First-principles data

crystal & symmetry & system & method & remark & strain normal to the (100) plane [%] \\
\hline
NaTaOCl4 & C2 & -2.4% biaxial strain in the (100) plane & rVV10 & - & 1.558 \\
In$_{5}$GaAl$_{2}$O$_{12}$ & P1 & biaxially strained by +3% in the (100) plane & r2SCAN & - & -2.840 \\
CaMg$_{2}$Ag$_{2}$ & I4/mmm & biaxially strained by +2% in the (100) plane & r2SCAN & doubtful: the k-mesh, or the interpolation on it, may be too coarse & -2.944 \\
mercury(II) molybdate & C2/c & biaxially strained by -1.2% in the (100) plane & r2SCAN & - & 0.872 \\